Calculations on a (001)-oriented Mo8WNb3 surface [Immm, orthorhombic] (14.2 Å thick film) with DFT-HSE06 yield a theoretical bandgap energy of 0.0 eV.
With DFT-PBEsol, we obtain for Re_{Mn} in AlMn4W [F-43m, cubic] (1 out of 16) an energy of substitution of 0.7 eV.
With DFT-PBEsol, we obtain for Er substituting for Ca in scheelite-type CaMoO4 [I41/a] (1 in 4) a net spin magnetisation per cell of 2.065 μ_B and a max. atomic spin moment ms of 2.512 μ_B.
Calculations on a (010)-oriented InPdPt surface [C2/m, monoclinic] (6.2 Å thick film) with DFT-PBEsol yield a D(E) averaged from about 0.2 eV below to about 0.2 eV above EF of 0.511 states/eV per atom.
Calculations on a (110)-oriented CdNaAs surface [F-43m, cubic] (18.4 Å thick film) with DFT-r2SCAN yield an avg. NN distance rNN of 2.796 Å, a film thickness measured between the outermost atomic centers of 16.97 Å and a closest atom–atom distance of 2.680 Å.
With DFT-HSE06, we obtain for Hf substituting for Ti in Ti6Rh7Al16 [Fm-3m] (1 in 6) a D(E) averaged from about 0.4 eV below to about 0.4 eV above EF of 0.393 states/eV per atom.
With r2SCAN+SOC, we obtain for a neutral Te vacancy (site 1 of 3) in PdTa2Te6 [C2/m] (27-atom cell) a D(E) averaged from about 0.4 eV below to about 0.4 eV above EF of 0.382 states/eV per atom.
Calculations on S_{Se} in CuSc2Se [P2_1/m, monoclinic] (1 out of 8) with DFT-PBEsol (remark: doubtful: it relaxed to a cell whose proportions differ from the given one's by over 8%) yield an energy of substitution of -0.7 eV.
Calculations on CuAgGeSe3 [Cc, monoclinic] with DFT-PBEsol (remark: doubtful: the gap is so narrow that the bands may be crossed or inverted) yield a theoretical bandgap energy of 0.1 eV.
Calculations on Cl substituting for C in Mn3SnC [Pm-3m] (1 in 7) with SevenNet-l3i5 (machine-learned potential) yield an energy of substitution of 1.9 eV.
Calculations on S_{N} (next to 4 Hf and 2 Zr) in TiZr3HfN5 [I4mm, tetragonal] (1 out of 25) with DFT-r2SCAN yield a lattice parameter along the a axis of 3.218 Å, a c-axis length of 22.72 Å, an average of the 6 shortest interatomic distances from the doping site of 2.463 Å and a volume change per atom of 2.027 %.
Calculations on a (001)-oriented AuYSi surface [Pnma, orthorhombic] (11.6 Å thick film) with DFT-PBEsol yield a work function φ of 3.2 eV.
With DFT-PBEsol, we obtain for a (110)-oriented HfFr4Te4 surface [I-42m, tetragonal] (10.9 Å thick film) an ionisation energy of 4.0 eV.
Calculations on Nb3Ti2N5 [I4/mmm, tetragonal] with SevenNet-0 (machine-learned potential) (remark: without LO-TO splitting) yield a highest phonon wavenumber at q = 0 (without LO–TO splitting) of 553 cm-1.
Calculations on V_{Sb}⁰ in Cu4PdSb [F-43m, cubic] (cell size N_atoms = 24) with DFT-r2SCAN yield an average outward breathing displacement of the defect's nearest neighbours of -0.033 Å and a maximum displacement of a host atom from its unrelaxed position of 0.058 Å.
Calculations on a (11-20)-oriented ZnKSb surface [P6_3/mmc, hexagonal] (6.7 Å thick film) with GAM yield an electron affinity χ of 3.1 eV.
With DFT-PBEsol, we obtain for Br_{Se} (site 2 of 3) in Na2GeSe3 [P2_1/c, monoclinic] (1 out of 24) a net spin magnetisation per cell of 1 μ_B and a max. atomic spin moment ms of 0.195 μ_B.
With PET-OMAD-S (machine-learned potential), we obtain for MgLu3Rh3Cu2 [Amm2] a mean atomic volume of 18 A^3/atom.
With optPBE-vdW, we obtain for V_{Cs}⁰ in MgLiCsS2 [I-4m2, tetragonal] (pure-element reservoirs, 25-atom supercell) (remark: doubtful: it includes the strain energy of another functional's geometry) a ΔEf of 3.9 eV.
With PET-OMAD-S (machine-learned potential), we obtain for PbGaPtBaGe [Aem2, orthorhombic] a heat of formation of -0.6 eV per atom.
With DFT-HSE06, we obtain for a (100) film of V5GaAl2 (about 9 Å thick ({110} on the underlying tetragonal axes), with In for the outermost Al) a D(E) averaged from about 0.2 eV below to about 0.2 eV above EF of 0.469 states/eV per atom.
With r2SCAN+D3(BJ), we obtain for S_{Te} in silicon monotelluride [Cmc2_1, orthorhombic] (doped with 8.33% sulfur) a lattice parameter along the a axis of 3.787 Å, a unit cell dimension b of 14.74 Å, a c-axis length of 4.045 Å, an average of the 2 shortest interatomic distances from the doping site of 2.183 Å and a volume change per atom of -1.487 %.
With PET-OMat-S (machine-learned potential), we obtain for Ga substituting for Be in CsBeCuS2 [Cmme] (1 in 8) an energy of substitution of 1.2 eV.
With r2SCAN+SOC, we obtain for a (100)-oriented Sn2IrRhBa surface [I-4m2, tetragonal] (6.7 Å thick film) a specific surface energy of 1.1 J m⁻².